DFT results

Calculations on monoclinic MnNi$_{2}$PdPt (P2$_{1}$/m, No. 11) with DFT (r2SCAN) yield a Fermi-level density of states of 0.73 per eV per atom.
Calculations on orthorhombic SmAuAs$_{2}$ (Pnma, No. 62) with DFT (r2SCAN) yield a Fermi-level density of states of 0.11 per eV per atom.
Calculations on orthorhombic Pd$_{7}$Pt$_{2}$Bi$_{2}$ (Imm2, No. 44) with DFT (r2SCAN) yield a Fermi-level density of states of 0.73 per eV per atom.
With DFT (r2SCAN), we obtain for hexagonal Zr$_{5}$Sn$_{3}$N (P6$_{3}$/mcm, No. 193) a Fermi-level density of states of 0.50 per eV per atom.